uncovered W(100) substrate, one impact of a neutral 15 eV He atom, normally incident, aimed 1.87 Å from a top-layer W atom and 0.60 Å from one 1.5 Å deep, substrate temperature 0 K, depths relative to the highest substrate atom, negative above it; r²SCAN molecular dynamics (remark: one trajectory, not a mean); distance from the projectile to its nearest atom (at 0.5 fs): 3.51 Å; distance from the projectile to its nearest atom (at 2.9 fs): 2.98 Å; distance from the projectile to its nearest atom (at 5.4 fs): 2.51 Å; distance from the projectile to its nearest atom (at 7.9 fs): 2.13 Å; distance from the projectile to its nearest atom (at 10.5 fs): 1.90 Å; distance from the projectile to its nearest atom (at 13.4 fs): 1.41 Å
pristine Si(100) in the p(2×2) asymmetric-dimer structure, one impact of a neutral 5 eV H atom, normally incident on a substrate at 0 K, aimed 0.1 Å off the outermost silicon atom, along a line 0.10 Å from top-layer silicon and 1.82 Å from silicon 1.4 Å beneath the top, depths from the outermost substrate atom, negative on the vacuum side; r²SCAN molecular dynamics (remark: one trajectory, not a mean); distance from the projectile to its nearest atom (at 0.3 fs): 3.07 Å; distance from the projectile to its nearest atom (at 2.3 fs): 2.44 Å; distance from the projectile to its nearest atom (at 4.1 fs): 1.80 Å; distance from the projectile to its nearest atom (at 5.8 fs): 1.17 Å; distance from the projectile to its nearest atom (at 6.9 fs): 0.91 Å; distance from the projectile to its nearest atom (at 8.7 fs): 1.35 Å
graphite(0001), one impact of a neutral 14 eV Ar atom, incident at 60° from the normal, on a line that passes 1.42 Å from C at the top and 1.17 Å from C at the top, slab at 0 K, depths below the host's highest atom, negative above it; r²SCAN molecular dynamics (remark: one trajectory, not a mean); distance from the projectile to its nearest atom (at 1.3 fs): 3.48 Å; distance from the projectile to its nearest atom (at 9.2 fs): 3.14 Å; distance from the projectile to its nearest atom (at 17.1 fs): 2.77 Å; distance from the projectile to its nearest atom (at 25.1 fs): 2.56 Å; distance from the projectile to its nearest atom (at 33.3 fs): 2.54 Å; distance from the projectile to its nearest atom (at 42 fs): 2.28 Å
uncovered Pt(111) substrate, one impact of a neutral 14.3 eV Xe atom, 45° off-normal incidence, aimed along a line 1.69 Å from one top-layer Pt atom and 0.41 Å from another, substrate temperature 0 K, depths relative to the highest substrate atom, negative above it; r²SCAN molecular dynamics (remark: one trajectory, not a mean); distance from the projectile to its nearest atom (at 77.5 fs): 2.09 Å; distance from the projectile to its nearest atom (at 91.4 fs): 2.32 Å; distance from the projectile to its nearest atom (at 128.8 fs): 2.37 Å; distance from the projectile to its nearest atom (at 165.8 fs): 3.41 Å; distance from the projectile to its nearest atom (at 202.2 fs): 3.93 Å; distance from the projectile to its nearest atom (at 238.6 fs): 4.53 Å